Simulation summary

Zr at the (21-31) twin boundary in hcp Ru (substituting on the most open Ru site, one solute atom per 0.93 nm²) was studied in DFT (r2SCAN) (remark: this method missed its lab check), where its solute segregation energy, referenced to a substitutional site in bulk Ru (negative values favour segregation) equals -1.29 eV.